DFT results

* trigonal Zr2S3Te (P3m1, no. 156): HSE06+D3(BJ) lowest optical phonon at the zone centre (negative if imaginary) 34.92 cm⁻¹
* CuAl2-type AgIn2, under biaxial strain of -3% in the (001) plane: DFT (r2SCAN) density of states within about 0.2 eV of the Fermi level 0.364 states/eV per atom, mean in-plane stress, positive in tension -3.312 GPa
* MnGa (P213): PET-OMat-S (machine-learned potential) volume 14.0 Å³ per atom
* Al6PAs5 (C222), +1.5% biaxial strain in the (001) plane, other dimensions held: DFT-PBEsol energy relative to the unstrained cell 4.981 meV/atom, mean in-plane stress, positive in tension 2.356 GPa
* trigonal TaNi2As2 (P-3m1, no. 164): DFT (r2SCAN) energy of formation -0.33 eV per atom
* HfZrGe2As2 (P4mm): DFT-PBEsol energy of formation -0.77 eV per atom
* Cs3LaSc2S6 (Cm): WC energy of mixing from CsScS2 and CsLaS2 in the R3m structure 18.77 meV/atom
* trigonal K2RuO2F (P-3m1, no. 164): DFT (r2SCAN) density 4.555 g/cm³, mean distance to the nearest neighbour 2.328 Å, lattice constant a 3.271 Å, lattice constant c 9.060 Å, mean distance from the Ru site to its 6 nearest neighbours 2.103 Å